First-principles data

[optB88-vdW//rev-vdW-DF2] Hf(CpH) adsorbed on Hf/N-terminated HfN(100) (remark: the same calculation in rev-vdW-DF2 missed its lab check; some starts fell apart, so it may be short-lived): formation energy (against Hf(s), CH4(g) and H2(g)) = 5.35 eV
[r2SCAN+rVV10] amorphous Ta3N5, reaction Ta-N + HCl → Ta-Cl + H-N of one molecule with one Ta-N bond, at one 1.97 Å bond picked for a low transition state, with the attacked Ta bonded to 5 N, and the leaving N to 3 Ta at angles of 100° and 135° to the bond (remark: this method missed its lab check on reaction energies; a learned potential made the glass; other bonds change too; the search is unsure in glasses with a metal; the molecule falls apart with no barrier; the attacked bond doesn't fully break): free energy of reaction (each gas at 1 bar, 25 °C) = 0.59 eV, free energy of reaction (each gas at 1 bar, 400 °C) = 1.21 eV, free energy of reaction (each gas at 1 bar, 900 °C) = 2.01 eV
[DFT-r2SCAN] B-on-Si substitution at the tetragonal-MoSi2(110)/TiN(001) coincidence interface, ground-state solute site, one solute per 1.06 nm² of interface, lattice-matched at 6:12 surface cells with a 1.7° twist, TiN strained by 2.7% and -3.8% (remark: an idealized interface, with no sites tried inside the TiN): shortest B-Ti distance from the solute = 2.27 Å, shortest B-Mo distance from the solute = 2.30 Å, shortest B-Si distance from the solute = 2.34 Å, Bader charge of the B solute = -0.88 e, Voronoi volume of the B solute = 11.7 Å³
[HSE06 on r2SCAN geometries] amorphous InGaZnO_x (In/Ga/Zn molar ratio 3/1/2), O atom (bonded to 2 In and 1 Zn; to 2 In and 2 Zn without the defect; 2.79 Å from the defect) at an O vacancy with one H 4.0 Å away (charge -1; as H on metal; the missing O was bonded to 2 In and 2 Zn; the metals nearest to the vacant site are In at 1.3 Å, In at 1.7 Å, In at 2.8 Å, Zn at 3.8 Å and Ga at 3.8 Å) (remark: such values missed their lab check; a learned potential made the glass; metals trap two of the electrons, and in HSE06 such forms are almost never as stable as charge +1): quadrupole coupling C_Q of ¹⁷O = 5.50 MHz
[G0W0@ωB97X-D3(BJ)//ωB97X-D3(BJ)] gaseous ZnHEt, name: ethylhydridozinc (remark: not checked against measurements): binding energy of occupied level 2 (counted from the highest, with levels of like energy grouped) = 11.8 eV, binding energy of occupied level 3 (counted from the highest, with levels of like energy grouped) = 12.4 eV, binding energy of occupied level 4 (counted from the highest, with levels of like energy grouped) = 12.7 eV, binding energy of occupied level 5 (counted from the highest, with levels of like energy grouped) = 14.5 eV, binding energy of occupied level 6 (counted from the highest, with levels of like energy grouped) = 15.0 eV, binding energy of occupied level 7 (counted from the highest, with levels of like energy grouped) = 16.9 eV
[DFT-r2SCAN] amorphous-phase Ga2O3, O atom (bonded to 3 Ga; 3.32 Å from the defect) at an O vacancy (charge +2; the missing O was bonded to 3 Ga; nearest metals Ga at 1.7 Å, Ga at 2.0 Å, Ga at 2.8 Å, Ga at 3.3 Å and Ga at 3.3 Å) (remark: not checked against measurements; a learned potential made the glass; includes a lasting rearrangement of the glass; without the cell's charged background, about 0.2 eV higher per unit of positive charge; with the core hole its sign may differ): initial-state O 1s binding-energy shift (relative to its element's mean in the defect-free film) = 0.42 eV, initial-state O 1s binding-energy shift (relative to the same atom without the defect) = -0.08 eV
[optB88-vdW//rev-vdW-DF2] SiH3CH3 on Co/Si-terminated CoSi(100) with 3.2 Me-amd nm⁻² preadsorbed, 1.56 nm² cell, Me-amd: N,N'-dimethylacetamidinate (remark: the same calculation in rev-vdW-DF2 missed its lab check on clean surfaces; it may split as it lands; the layer has a lower arrangement that the search missed; the clean surface's cell may differ in width): change in adsorption energy from the clean surface (positive if weaker) = 0.57 eV
[HSE06 on r2SCAN geometries] an extra Zn atom in amorphous SiOCN with 11% H, charge 0, mean over cells (remark: not checked against measurements; the glass is a bond-switching model; a lower path may be missing; an electronic state is unsure): barrier to migrate 10 Å from its lowest site = 2.77 eV
[DFT-HSE06] bixbyite diindium trioxide [Ia-3], Mg–vacancy complex (Mg_In–V_In), most stable configuration of each charge state (remark: the pair may not be bound; an unsure charge correction; not checked against measurements): relaxation volume (charge -3, Fermi level at the valence band top) = 5.5 Å³, relaxation volume (charge -3, Fermi level at the conduction band bottom) = -12.4 Å³
[rev-vdW-DF2] (111)-oriented germanium passivated with one hydrogen atom on each topmost atom, ordered monolayer of the alkene C14H28 (Ge-H* + R-CH=CH2 → Ge-CH2CH2R*, R = dodecyl), 4.81 molecules per square nanometre, with 2 in the computational cell (remark: not checked against measurements): reaction energy per molecule (from the uncoated surface and the gas, negative if favourable) = -2.31 eV, reaction energy per area (from the uncoated surface and the gas, negative if favourable) = -11.1 eV/nm²
[DFT-r2SCAN] Ag on Ni's site in amorphous Ni50Zr50, mean over sites (remark: not checked against measurements; a learned potential made the glass; only 1 site gave a value; sites were chosen for an easy hop of the host's atom): binding energy to a neighbouring Ni vacancy (positive if they attract) = -0.12 eV, barrier to hop into a neighbouring Ni vacancy = 0.26 eV
[RPBE//r2SCAN+rVV10] (101) surface of α-cristobalite SiO2 with a single-silanol density of 4.9 nm⁻², etch step (*O)2HfF2 + HF(g) + H2O(g) → (*O)HfF3 + *OH + H2O(g) (HF breaking the Hf-O back bond, with H2O as the proton's relay; once the site has reacted with 1 HF; Hf in place of the reacting Si atom; the site also has a dative bond to *OH), periodic slab with a lateral area of 1.63 nm² (remark: not checked against measurements; the path runs on past a lower adduct): reaction energy (from the separated reactants to the separated products) = -0.14 eV, reaction energy (from the separated reactants to the adsorbed products, before desorption) = -0.36 eV, desorption energy of the gaseous product = 0.22 eV